Simulation summary

Formula, System, Functional, Remark, Thermodynamic transition level ε(+1/0) relative to the valence band maximum at a hydrostatic volumetric strain of -1.5% [eV], Thermodynamic transition level ε(+1/0) relative to the valence band maximum at a hydrostatic volumetric strain of +1.5% [eV], (+1/0) charge transition level above the VBM at -2% biaxial strain in the (001) plane [eV], (+1/0) charge transition level above the VBM at +2% biaxial strain in the (001) plane [eV], "Thermodynamic transition level (+1/0) relative to the valence band maximum, uniaxial stress along [100] giving -1% strain, energetically preferred orientation [eV]", "Thermodynamic transition level (+1/0) relative to the valence band maximum, uniaxial stress along [100] giving +1% strain, energetically preferred orientation [eV]"
wurtzite aluminium nitride, "O incorporated on the N sublattice paired with Li incorporated on the Al sublattice (ON–LiAl), lowest-energy configuration for each charge state", hybrid DFT (HSE06), the spin is unsure; not checked against measurements, 0.519, 0.559, 0.742, 0.363, 0.602, 0.515